DFT results

DFT (r2SCAN) gives HfO6Ti2 (C2/m) a d_NN(Ti–O) of 1.85 Å and a d_NN(Hf–O) of 2.07 Å.

DFT (r2SCAN) gives La4IrO7 (C2/m) a d_NN(Ir–O) of 1.97 Å and a d_NN(La–O) of 2.31 Å.

r²SCAN+U predicts that Ag2F5Fe (Immm) has a d_NN(Fe–F) of 1.93 Å and a d_NN(Ag–F) of 2.43 Å.

r²SCAN+rVV10 predicts that BaFMgSb (P4/nmm) has a d_NN(Ba–F) of 2.66 Å and a d_NN(Mg–Sb) of 2.87 Å.

r²SCAN+U predicts that Ba2F10Ni3 (C2/m) has a d_NN(Ni–F) of 1.96 Å and a d_NN(Ba–F) of 2.61 Å.

DFT (r2SCAN) gives La2Cu2O2SeS (P4mm) a d_NN(La–O) of 2.37 Å, a d_NN(Cu–S) of 2.38 Å and a d_NN(Cu–Se) of 2.53 Å.

DFT (r2SCAN) predicts that Ag3AsO4 (silver(I) arsenate) (C2/c) has a d_NN(As–O) of 1.70 Å and a d_NN(Ag–O) of 2.19 Å.

DFT (r2SCAN) gives glaserite-type HoK3O8V2 a d_NN(V–O) of 1.64 Å, a d_NN(Ho–O) of 2.23 Å and a d_NN(K–O) of 2.55 Å.

DFT (r2SCAN) gives LaB3O6 (P21/c) a d_NN(B–O) of 1.44 Å and a d_NN(La–O) of 2.45 Å.

DFT (r2SCAN) gives BiCuF6 (R-3) a d_NN(Cu–F) of 1.89 Å and a d_NN(Bi–F) of 2.25 Å.

DFT (r2SCAN) gives Sr2TcO4 (I4/mmm) a d_NN(Tc–O) of 1.96 Å and a d_NN(Sr–O) of 2.43 Å.

r²SCAN+U+rVV10 predicts that Cr3F8In2 (P-1) has a d_NN(Cr–F) of 1.91 Å and a d_NN(In–F) of 2.25 Å.

DFT (r2SCAN) predicts that niobium indium carbide MAX phase has a d_NN(Nb–C) of 2.19 Å and a d_NN(Nb–In) of 3.04 Å.

r²SCAN+U gives Ca3O12SrV4 (Pm) a d_NN(V–O) of 1.83 Å, a d_NN(Ca–O) of 2.34 Å and a d_NN(Sr–O) of 2.48 Å.

DFT (r2SCAN) gives Ag6F12Zr (R-3) a d_NN(Zr–F) of 2.02 Å and a d_NN(Ag–F) of 2.20 Å.

r²SCAN+rVV10 gives orthorhombic silicon phosphide (Cmc21) a d_NN(Si–P) of 2.26 Å.

r²SCAN+rVV10 predicts that wurtzite copper iodide (P63mc) has a d_NN(Cu–I) of 2.58 Å.

r²SCAN+U predicts that CoO10P2V2 (P21/c) has a d_NN(P–O) of 1.52 Å, a d_NN(V–O) of 1.66 Å and a d_NN(Co–O) of 2.07 Å.

r²SCAN+rVV10 gives Mo3S4Se2 (P-6m2) a d_NN(Mo–S) of 2.41 Å and a d_NN(Mo–Se) of 2.51 Å.

r²SCAN+rVV10 predicts that Ag2BaGeSe4 (I222) has a d_NN(Ge–Se) of 2.36 Å, a d_NN(Ag–Se) of 2.58 Å and a d_NN(Ba–Se) of 3.39 Å.

DFT (r2SCAN) predicts that RbAu(SeO4)2 (C2/m) has a d_NN(Se–O) of 1.61 Å, a d_NN(Au–O) of 2.00 Å and a d_NN(Rb–O) of 2.89 Å.

r²SCAN+rVV10 predicts that VP2S6 (P1) has a d_NN(P–S) of 2.01 Å and a d_NN(V–S) of 2.34 Å.

DFT (r2SCAN) predicts that Ba(AsF6)2 (barium hexafluoroarsenate) (Pm-3m) has a d_NN(As–F) of 1.70 Å and a d_NN(Ba–F) of 2.75 Å.

DFT (r2SCAN) predicts that Li2O2 (lithium peroxide) (C2/m) has a nearest-neighbour O–O distance of 1.51 Å and a d_NN(Li–O) of 1.95 Å.